Computed values

With DFT-r2SCAN, we obtain for Zr2Cu2Au (space group P4/mbm) a states at Fermi level with spin-orbit coupling of 0.92 per eV per atom.